Computed values

With harmonic transition-state theory on rev-vdW-DF2, we obtain for the reaction SiClI3* → SiClI2* + I* on Si/Ti-terminated C54-TiSi2(131) (axes a < b < c) (remark: this method missed its lab check on barriers; it probably has a faster way to split; no saddle, as the path falls straight to the products; a reactant or product has no intact minimum) a base-10 logarithm of the per-site reverse rate constant in s⁻¹ at 300 °C and unit coverages of 1.7.
With harmonic transition-state theory on r2SCAN+rVV10//rev-vdW-DF2, we obtain for the step in which adsorbed Ta(CH<sub>3</sub>)<sub>3</sub>Cl<sub>2</sub> and adsorbed AlI<sub>2</sub> react to give adsorbed Ta(CH<sub>3</sub>)<sub>3</sub>Cl and adsorbed AlClI<sub>2</sub> on Al-terminated Al<sub>3</sub>Ta(110) (remark: the same calculation in rev-vdW-DF2 missed its lab check on barriers; only an estimate, as no saddle converged) a base-10 logarithm of the per-site reverse rate constant in s⁻¹ at 300 °C and unit coverages of -6.4.
With harmonic transition-state theory on optB88-vdW//rev-vdW-DF2, we obtain for Mo(C<sub>2</sub>H<sub>5</sub>)I<sub>3</sub>* + H* → MoI<sub>3</sub>* + C<sub>2</sub>H<sub>6</sub>* on Mo(110) (remark: the same calculation in rev-vdW-DF2 missed its lab check on barriers; a bond is so stretched that an adsorbate may be little more than its pieces; further bonds break past the saddle) a base-10 logarithm of the per-site reverse rate constant in s⁻¹ at 300 °C and unit coverages of 5.7.
Calculations on the reaction Al(CH3CH(CH2)CH3)(Me-amd)* → Al(CH3CH(CH2)CH3)* + Me-amd* on Al-terminated RuAl(100) (Me-amd: N,N'-dimethylacetamidinate) with harmonic transition-state theory on r2SCAN+rVV10//rev-vdW-DF2 (remark: the same calculation in rev-vdW-DF2 missed its lab check on barriers; a lower minimum than the products' lies just after the saddle) yield a base-10 logarithm of the per-site reverse rate constant in s⁻¹ at 300 °C and unit coverages of 9.5.
Calculations on the reaction SiIN(C(CH3)(NCH(CH3)2))(CH(CH3)2)* → SiN(C(CH3)(NCH(CH3)2))(CH(CH3)2)* + I* on Ni/Si-terminated NiSi(111) with harmonic transition-state theory on RPBE//rev-vdW-DF2 (remark: the saddle has no imaginary mode on a rigid slab) yield a base-10 logarithm of the per-site reverse rate constant in s⁻¹ at 300 °C and unit coverages of -1.9.
Calculations on the reaction Rh(cyclo[CH2CHCHCHCHCH])(EtCp)* → Rh(EtCp)* + cyclo[CH2CHCHCHCHCH]* on Rh(211) with harmonic transition-state theory on r2SCAN+rVV10//rev-vdW-DF2 (remark: the same calculation in rev-vdW-DF2 missed its lab check on barriers; the slab's lower magnetic state isn't used) yield a base-10 logarithm of the per-site reverse rate constant in s⁻¹ at 300 °C and unit coverages of 6.2.
Calculations on the conversion of adsorbed WBr₅ and adsorbed SiCl₃ into adsorbed WBr₄ and adsorbed SiBrCl₃ on Si-terminated tetragonal WSi₂(112) with harmonic transition-state theory on r2SCAN+rVV10//rev-vdW-DF2 (remark: the same calculation in rev-vdW-DF2 missed its lab check on barriers; the surface itself rearranges; further bonds break past the saddle) yield a base-10 logarithm of the per-site reverse rate constant in s⁻¹ at 300 °C and unit coverages of 10.9.
With harmonic transition-state theory on rev-vdW-DF2, we obtain for AlH(CH<sub>3</sub>)(ads) → AlH(ads) + CH<sub>3</sub>(ads) on mixed-terminated (Al/Ir) IrAl(110) (remark: this method missed its lab check on barriers; the barrier may be far too high, as the path may not begin at the reactant's lowest pose; an earlier saddle may be higher) a base-10 logarithm of the per-site reverse rate constant in s⁻¹ at 300 °C and unit coverages of 7.0.
Calculations on the reaction W((CH3)3CN)* → W(CH3C(CH2)(CH3)N)* + H* on W(110) with harmonic transition-state theory on optB88-vdW//rev-vdW-DF2 (remark: the same calculation in rev-vdW-DF2 missed its lab check on barriers; the barrier may be far too high, as the path may not begin at the reactant's lowest pose) yield a base-10 logarithm of the per-site reverse rate constant in s⁻¹ at 300 °C and unit coverages of -0.3.
With harmonic transition-state theory on optB88-vdW//rev-vdW-DF2, we obtain for the reaction Al(CH3CH(CH2)CH3)3I* → Al(CH3CH(CH2)CH3)3* + I* on Al/Sc-terminated Al3Sc(111) (remark: the same calculation in rev-vdW-DF2 missed its lab check on barriers) a base-10 logarithm of the per-site reverse rate constant in s⁻¹ at 300 °C and unit coverages of 7.9.
Calculations on the elementary step SiH<sub>3</sub>CH<sub>2</sub>CHCH<sub>2</sub>* → SiH<sub>2</sub>CH<sub>2</sub>CHCH<sub>2</sub>* + H* on the Si-terminated (011) surface of IrSi (axes b < a < c) with harmonic transition-state theory on optB88-vdW//rev-vdW-DF2 (remark: the same calculation in rev-vdW-DF2 missed its lab check on barriers; it probably has a faster way to split) yield a base-10 logarithm of the per-site reverse rate constant in s⁻¹ at 300 °C and unit coverages of -1.3 and a base-10 logarithm of the reactive sticking coefficient at 300 °C of -0.3.
Calculations on the elementary step Mo(NH<sub>2</sub>)(HI)I* → Mo(NH<sub>2</sub>)I* + HI* on the Mo/N termination of β-Mo<sub>2</sub>N(001) with harmonic transition-state theory on RPBE//rev-vdW-DF2 (remark: the program warned about an electronic state) yield a base-10 logarithm of the per-site reverse rate constant in s⁻¹ at 300 °C and unit coverages of 9.5.
Calculations on H<sub>2</sub>O* + Cl* → HCl* + OH* on Al-terminated Al<sub>3</sub>Ti(110) with harmonic transition-state theory on optB88-vdW//rev-vdW-DF2 (remark: the same calculation in rev-vdW-DF2 missed its lab check on barriers) yield a base-10 logarithm of the per-site reverse rate constant in s⁻¹ at 300 °C and unit coverages of 10.3.
With harmonic transition-state theory on optB88-vdW//rev-vdW-DF2, we obtain for H<sub>2</sub>(a) → 2 H(a) over Ir(111) predosed with Si to 16.5 atoms/nm² (slab cell with a surface area of 1.03 nm²) (remark: the same calculation in rev-vdW-DF2 missed its lab check on clean surfaces' barriers; the layer has a lower arrangement that the search missed; the layer is metastable) a base-10 logarithm of the per-site reverse rate constant in s⁻¹ at 300 °C and unit coverages of -2.3 and a base-10 logarithm of the reactive sticking coefficient at 300 °C of -6.8.
With harmonic transition-state theory on r2SCAN+rVV10//rev-vdW-DF2, we obtain for CH<sub>3</sub>N(ads) → CH<sub>3</sub>(ads) + N(ads) on Si-terminated CoSi<sub>2</sub>(111) (remark: the same calculation in rev-vdW-DF2 missed its lab check on barriers; the surface itself rearranges; a lower minimum than the products' lies just after the saddle) a base-10 logarithm of the per-site reverse rate constant in s⁻¹ at 300 °C and unit coverages of -6.6.
With harmonic transition-state theory on RPBE//rev-vdW-DF2, we obtain for the reaction MoH2Cp2* + H* → MoHCp2* + H2* on Si-terminated hexagonal MoSi2(10-11) (remark: the surface itself rearranges) a base-10 logarithm of the per-site reverse rate constant in s⁻¹ at 300 °C and unit coverages of 6.1.
Calculations on the reaction Ru(cod)(CO)3* → Ru(CO)3* + cod* on Ru(0001) (cod: 1,5-cyclooctadiene) with harmonic transition-state theory on optB88-vdW//rev-vdW-DF2 (remark: the same calculation in rev-vdW-DF2 missed its lab check on barriers) yield a base-10 logarithm of the per-site reverse rate constant in s⁻¹ at 300 °C and unit coverages of -7.0 and a base-10 logarithm of the reactive sticking coefficient at 300 °C of 0.0.
Calculations on CNH<sub>2</sub>* → NH<sub>2</sub>* + C* on Ru/Si-terminated RuSi(110) (CsCl structure) with harmonic transition-state theory on r2SCAN+rVV10//rev-vdW-DF2 (remark: the same calculation in rev-vdW-DF2 missed its lab check on barriers; the surface itself rearranges; a lower minimum than the products' lies just after the saddle) yield a base-10 logarithm of the per-site reverse rate constant in s⁻¹ at 300 °C and unit coverages of 3.6.
Calculations on the surface reaction of acac ligands with adsorbed N<sub>2</sub>H<sub>4</sub> to adsorbed Hacac and NH<sub>2</sub>NH on Cu(111) (Hacac: acetylacetone (enol), acac: acetylacetonate) with harmonic transition-state theory on optB88-vdW//rev-vdW-DF2 (remark: the same calculation in rev-vdW-DF2 missed its lab check on barriers) yield a base-10 logarithm of the per-site reverse rate constant in s⁻¹ at 300 °C and unit coverages of 10.1.
With harmonic transition-state theory on optB88-vdW//rev-vdW-DF2, we obtain for the reaction SiH3CH3* → CH3* + SiH3* on Sc/Si-terminated ScSi(010) (axes c < a < b) (remark: the same calculation in rev-vdW-DF2 missed its lab check on barriers; the program warned about an electronic state) a base-10 logarithm of the per-site reverse rate constant in s⁻¹ at 300 °C and unit coverages of 7.5.
Calculations on SiH<sub>3</sub>SiH<sub>2</sub>SiH<sub>2</sub>* → SiH<sub>2</sub>SiH<sub>2</sub>* + SiH<sub>3</sub>* on Si-terminated TaSi<sub>2</sub>(10-12) with harmonic transition-state theory on rev-vdW-DF2 (remark: this method missed its lab check on barriers; an adsorbate has partly split) yield a base-10 logarithm of the per-site reverse rate constant in s⁻¹ at 300 °C and unit coverages of 3.6.
With harmonic transition-state theory on optB88-vdW//rev-vdW-DF2, we obtain for NH<sub>2</sub>* + O* → NH* + OH* on CoAl(110) (Al/Co termination) (remark: the same calculation in rev-vdW-DF2 missed its lab check on barriers) a base-10 logarithm of the per-site reverse rate constant in s⁻¹ at 300 °C and unit coverages of 6.5.
Calculations on bond scission in SiI<sub>2</sub>* yielding SiI* + I* on Si-terminated TiSi(210) (axes chosen so that b < c < a) with harmonic transition-state theory on optB88-vdW//rev-vdW-DF2 (remark: the same calculation in rev-vdW-DF2 missed its lab check on barriers) yield a base-10 logarithm of the per-site reverse rate constant in s⁻¹ at 300 °C and unit coverages of 13.0 and a base-10 logarithm of the reactive sticking coefficient at 300 °C of 0.0.
Calculations on the reaction Ti(CH2)* → Ti* + CH2* on Al-terminated γ-TiAl(110) with harmonic transition-state theory on r2SCAN+rVV10//rev-vdW-DF2 (remark: the same calculation in rev-vdW-DF2 missed its lab check on barriers; the energy of spin polarization is rev-vdW-DF2's; the saddle has no imaginary mode on a rigid slab; the barrier may be too low, as DFT didn't follow the whole path; the slab's lower magnetic state isn't used) yield a base-10 logarithm of the per-site reverse rate constant in s⁻¹ at 300 °C and unit coverages of 6.9.